With DFT-r2SCAN, we obtain for cubic MgCuAuGa (F4̄3m, #216) an intraband plasma frequency of 8.03 eV, a v_F,rms of 13.6 ×10⁵ m/s and a ρλ of 10.6 ×10⁻¹⁶ Ω m².
With DFT-r2SCAN, we obtain for orthorhombic La₂Ni₂Sn₃ (Cmcm, #63) an interband imaginary permittivity ε″ at 0.5 eV of 37, an interband imaginary permittivity ε″ at 0.75 eV of 35, an interband imaginary permittivity ε″ at 1 eV of 27, an interband imaginary permittivity ε″ at 1.25 eV of 25, an interband imaginary permittivity ε″ at 1.5 eV of 24 and an interband imaginary permittivity ε″ at 2 eV of 17.
Calculations on orthorhombic Ba₃Pd₂Ga₂ (Immm, #71) with DFT-r2SCAN yield an unscreened plasma energy of the conduction electrons of 2.73 eV, a minimum unscreened ħω_p over polarizations of 1.94 eV, a first (lowest) plasmon energy of 7.07 eV, a −Re(ε)/Im(ε) at a wavelength of 633 nm of 0.18, a solar absorptivity of the opaque material of 46 % and a T_vis of a 10 nm film of 33 %.
Calculations on monoclinic BaScTe₃ (C2/m, #12) with r2SCAN+rVV10 yield an average Bader volume per Ba atom of 30.9 Å³, an average Bader volume per Sc atom of 12.3 Å³ and an average Bader volume per Te atom of 46.0 Å³.
Calculations on orthorhombic AuInTe₂ (Pbcn, #60) with r2SCAN+rVV10 yield a NN Au–Te separation of 2.58 Å and a NN In–Te separation of 2.85 Å.
Calculations on trigonal BaAlPbH (P3m1, #156) with r2SCAN+rVV10 yield a compression modulus of 41 GPa.
With r2SCAN+rVV10, we obtain for CsKNa2Se2 (P4mm) a V_zz(Cs) of 1.87 ×10²¹ V/m², a η_Q(Cs) of 0.00, an abs(C_Q) for Cs of 0.155 MHz, a frequency of the uppermost Cs NQR line of 0.033 MHz, a V_zz(K) of 0.59 ×10²¹ V/m² and a η_Q(K) of 0.00.
With DFT-r2SCAN, we obtain for orthorhombic SrCaAg₆ (Pmm2, #25) (remark: metallic, and in good metals electrons carry most of the heat) a Pugh ratio (K/G) of 2.52, a v_l of 2.94 km/s, a S-wave velocity V_S of 1.50 km/s, a v_m of 1.68 km/s, a Debye temperature (Θ_D) of 176 K and a minimal lattice thermal conductivity (k_min) of 0.41 W/mK.
Calculations on monoclinic PbGe₂Cl₆ (C2/c, #15) with r2SCAN+rVV10 yield a V_zz(Pb) of -12.0 ×10²¹ V/m², a η_Q(Pb) of 0.67, a V_zz(Ge) of -9.90 ×10²¹ V/m², a η_Q(Ge) of 0.33, an abs(C_Q) for Ge of 46.9 MHz and a frequency of the uppermost Ge NQR line of 7.75 MHz.
With DFT-r2SCAN, we obtain for Th3P4-type Gd₃S₄ a Gd 5d partial density of states at the Fermi level per eV per Gd atom of 1.12, a Gd 4f partial density of states at the Fermi level per eV per Gd atom of 0.57 and a S 3p partial density of states at the Fermi level per eV per S atom of 0.094.
With DFT-r2SCAN, we obtain for monoclinic MnAu₆Ga (C2/m, #12) a V_zz(Mn) of -1.63 ×10²¹ V/m², a η_Q(Mn) of 0.31, an abs(C_Q) for Mn of 13.0 MHz, a frequency of the uppermost Mn NQR line of 3.84 MHz, a V_zz(Ga) of -7.30 ×10²¹ V/m² and a η_Q(Ga) of 0.76.
Calculations on monoclinic Ca₂SiO₄ (dicalcium silicate) (P2₁/m, #11) with r2SCAN shifted to the HSE06 gap yield a threshold energy for direct absorption of 1 per micrometer of 6.53 eV, a theoretical onset–gap separation (E_onset − E_gap) of 0.08 eV, a threshold energy for direct absorption of 10 per micrometer of 7.62 eV, a direct absorption coefficient at 589 nm of 0.00 per μm and a theoretical maximum power conversion efficiency of a 0.5 μm thick solar cell from direct absorption of 0.0 %.